{"compound": "an O vacancy with added H near the interface of amorphous ZrO2 on amorphous Al2O3", "system": "0.6 Å into the amorphous ZrO2 from interface 1", "method": "HISS", "remark": "one site in one model; the glass itself may hold the carrier; a nearby site is lower; a lower state of another sort isn't counted; the same calculation in HSE06 missed its lab check", "(+1/0) charge transition level above the VBM of amorphous ZrO₂ [eV]": 5.14}